Calculated properties

We ran r²SCAN+rVV10 on hexagonal Au2Sn3 (space group P6_3/mmc) and found that its density is 10.41 g/cm³, its energy above competing phases is 32 meV/atom, its cohesive energy is 3.70 eV/atom and its states at Fermi level is 0.39 per eV per atom.